Simulation summary

Compound	Space group	Case	Theory	Result
La3CoAl3Sn2	P31m	neutral Al vacancy, 27-atom cell	r2SCAN meta-GGA	density of states within about 0.4 eV of the Fermi level 0.492 states/eV per atom
PtS2Se2Ti	Pm	Sb(Se) (next to 1 Pt and 2 Ti), site fraction 1/8	r2SCAN+rVV10	computed gap between filled and empty levels 0.000 eV
Cl2F2Tc	Cmmm	-	HISS	density of states within about 0.4 eV of the Fermi level 0.334 states/eV per atom
ordered Hf0.5Zr0.5SnSe4	P-3m1	I(Se) (site 2 of 4), site fraction 1/24	HSE06+D3(BJ)	computed gap between filled and empty levels 0.000 eV